DFT results

According to r2SCAN+rVV10, non-crystalline Ti₀.₉Te₀.₁O₂ (remark: a learned potential made the glass) has a density of 4.141 g/cm³, a Young's modulus of 113 GPa, a mean coordination of the cations of 5.51, a mean bond length of 1.948 Å and a formation energy of -3.06 eV/atom.

At the r2SCAN+rVV10 level, non-crystalline TiO₂-La₂O₃-HfO₂ (32.9 mol% HfO₂ and 22 mol% La₂O₃, balance TiO₂) (remark: a learned potential made the glass) shows a density of 6.308 g/cm³, a Young's modulus of 109 GPa, a mean coordination of the cations of 6.39, a mean bond length of 2.218 Å and a formation energy of -3.63 eV/atom.

At the r2SCAN with HSE06's shift level, non-crystalline Si₀.₁₁B₀.₃₉C₀.₂₅N₀.₂₅ (mass density 2.916 g cm⁻³) (remark: a learned potential made the glass; this method failed a lab check: refractive index) shows a refractive index at 633 nm of 2.640.

According to r2SCAN+D3, non-crystalline S₆₇Ge₁₉Sb₁₄ (remark: a learned potential made the glass) has a formation energy of -0.233 eV/atom.

According to a learned potential, non-crystalline Al₂O₃-SiO₂-La₂O₃-Ta₂O₅ (27.6 mol% Al₂O₃, 15.7 mol% La₂O₃ and 14.2 mol% Ta₂O₅, balance SiO₂) has a density of 4.487 g/cm³, a number density of 71.48 atoms/nm³ and a mean coordination of the cations of 5.071.

At the r²SCAN level, non-crystalline ZnO-GeO₂-SnO₂ (30 mol% GeO₂ and 16 mol% SnO₂, balance ZnO) (remark: a learned potential made the glass) shows a static dielectric constant of 11.6.

According to r²SCAN, non-crystalline Si₀.₅₂Al₀.₃₁Zr₀.₁₇OxNy (N/(N+O) = 0.52) (remark: a learned potential made the glass) has a static dielectric constant of 10.8.

According to r2SCAN+rVV10, non-crystalline ZrO₂-WO₃-HfO₂-TeO₂ (29 mol% WO₃, 12 mol% HfO₂ and 9 mol% TeO₂, balance ZrO₂) (remark: a learned potential made the glass) has a density of 5.786 g/cm³, a Young's modulus of 74.0 GPa, a mean coordination of the cations of 5.65, a mean bond length of 2.028 Å and a formation energy of -2.94 eV/atom.

At the r2SCAN+rVV10 level, non-crystalline La₂O₃-doped HfO₂ (11.1 mol% La₂O₃) (remark: a learned potential made the glass) shows a density of 8.653 g/cm³, a Young's modulus of 136 GPa, a mean coordination of the cations of 6.55, a mean bond length of 2.200 Å and a formation energy of -3.75 eV/atom.

At the r2SCAN+rVV10 level, non-crystalline ZrO₂/Ta₂O₅/La₂O₃-doped HfO₂ (15.3 mol% ZrO₂, 6.6 mol% Ta₂O₅ and 2.7 mol% La₂O₃) (remark: a learned potential made the glass) shows a density of 8.560 g/cm³, a Young's modulus of 125 GPa, a mean coordination of the cations of 6.44, a mean bond length of 2.119 Å and a formation energy of -3.63 eV/atom.

At the r2SCAN with HSE06's shift level, non-crystalline Sb₃₇Te₃₁Si₁₉As₁₃ (remark: a learned potential made the glass; this method failed a lab check: Tauc gap, between like materials) shows a calculated Tauc gap of 0.533 eV.

At the r²SCAN level, amorphous Fe82B13P5 (remark: a learned potential made the glass) shows a density of 7.314 g/cm³, a mean coordination of 12.3, a mean bond length of 2.509 Å and a formation energy of 0.00769 eV/atom.

At the r²SCAN level, non-crystalline SiO₂-Al₂O₃-CaO (16.2 mol% CaO and 15.6 mol% Al₂O₃, balance SiO₂) (remark: a learned potential made the glass) shows a static dielectric constant of 5.98.

According to r2SCAN with HSE06's shift, non-crystalline SiO₂-B₂O₃-GeO₂ (23.5 mol% B₂O₃ and 7.4 mol% GeO₂, balance SiO₂) (remark: a learned potential made the glass) has a calculated Tauc gap of 7.20 eV and a refractive index at 633 nm of 1.465.

According to r²SCAN, amorphous Sb35Ag15Se50 (remark: a learned potential made the glass) has a static dielectric constant of 28.4.

According to r2SCAN with HSE06's shift, non-crystalline SiO₂-B₂O₃-Al₂O₃-ZrO₂ (15.7 mol% B₂O₃, 9.6 mol% ZrO₂ and 4.8 mol% Al₂O₃, balance SiO₂) (remark: a learned potential made the glass) has a calculated Tauc gap of 6.32 eV and a refractive index at 633 nm of 1.529.

According to r²SCAN, amorphous Hf37Ta34Zr29 oxide (remark: a learned potential made the glass) has a static dielectric constant of 19.5.

According to r2SCAN+rVV10, non-crystalline Hf₀.₆₈Lu₀.₃₂OxNy (N/(N+O) = 0.5) (remark: a learned potential made the glass) has a density of 9.755 g/cm³, a Young's modulus of 144 GPa, a mean coordination of the cations of 5.63, a mean bond length of 2.172 Å and a formation energy of -2.69 eV/atom.

According to r2SCAN with HSE06's shift, amorphous Ge30As26Te39Se5 (remark: a learned potential made the glass; this method failed a lab check: Tauc gap, between like materials) has a calculated Tauc gap of 0.550 eV.

According to r²SCAN, non-crystalline La₂O₃-SiO₂-PbO (28.2 mol% La₂O₃ and 25.6 mol% PbO, balance SiO₂) (remark: a learned potential made the glass) has a static dielectric constant of 16.9.

At the r2SCAN with HSE06's shift level, non-crystalline Te₃₀Ge₂₈As₂₂Sb₂₀ (remark: a learned potential made the glass) shows a refractive index at 1550 nm of 5.193.

At the r2SCAN with HSE06's shift level, non-crystalline Te₅₀Si₂₃S₂₀P₇ (remark: a learned potential made the glass; this method failed a lab check: Tauc gap, between like materials) shows a calculated Tauc gap of 0.899 eV.

At the r2SCAN+rVV10 level, non-crystalline Si₀.₅₄B₀.₄₆OxNy (N/(N+O) = 0.5) (remark: a learned potential made the glass) shows a density of 2.391 g/cm³, a Young's modulus of 115 GPa, a mean coordination of the cations of 3.51, a mean bond length of 1.586 Å and a formation energy of -1.79 eV/atom.

According to r2SCAN+rVV10, non-crystalline SiO₂-K₂O-P₂O₅-Na₂O (20 mol% K₂O, 10 mol% P₂O₅ and 3.3 mol% Na₂O, balance SiO₂) (remark: a learned potential made the glass) has a density of 2.294 g/cm³, a Young's modulus of 32.4 GPa, a mean coordination of the cations of 4.81, a mean bond length of 2.150 Å and a formation energy of -2.73 eV/atom.

At the r²SCAN level, non-crystalline Se₆₅Ge₃₅ (remark: a learned potential made the glass) shows a static dielectric constant of 8.97.

At the r2SCAN+rVV10 level, non-crystalline PbO-Bi₂O₃-TeO₂ (29.2 mol% TeO₂ and 17 mol% Bi₂O₃, balance PbO) (remark: a learned potential made the glass) shows a density of 7.364 g/cm³, a Young's modulus of 30.1 GPa, a mean coordination of the cations of 4.44, a mean bond length of 2.257 Å and a formation energy of -1.23 eV/atom.

At the r²SCAN level, non-crystalline Te₄₅Se₃₅Si₁₅Ge₅ (remark: a learned potential made the glass) shows a static dielectric constant of 13.0.

At the r2SCAN+rVV10 level, non-crystalline Se₅₂Sb₄₀Te₈ (remark: a learned potential made the glass) shows a density of 5.248 g/cm³, a Young's modulus of 18.4 GPa, a mean coordination of 2.54, a mean bond length of 2.674 Å and a formation energy of -0.169 eV/atom.

According to r²SCAN, non-crystalline Zr₅₆N₂₈Ta₈W₈ (remark: a learned potential made the glass) has a density of 8.208 g/cm³, a mean coordination of 10.7, a mean bond length of 2.889 Å and a formation energy of -0.784 eV/atom.

At the r²SCAN level, non-crystalline Al₀.₃₉Si₀.₃₅B₀.₂₆OxNy (N/(N+O) = 0.5) (remark: a learned potential made the glass) shows a static dielectric constant of 7.21.

According to r2SCAN+rVV10, non-crystalline La₂O₃-TiO₂ (33.3 mol% La₂O₃, balance TiO₂) (remark: a learned potential made the glass) has a density of 5.228 g/cm³, a Young's modulus of 93.5 GPa, a mean coordination of the cations of 6.31, a mean bond length of 2.258 Å and a formation energy of -3.60 eV/atom.

According to r²SCAN, non-crystalline ZnO-GeO₂-WO₃-SiO₂ (21 mol% GeO₂, 20 mol% WO₃ and 7 mol% SiO₂, balance ZnO) (remark: a learned potential made the glass) has a static dielectric constant of 10.3.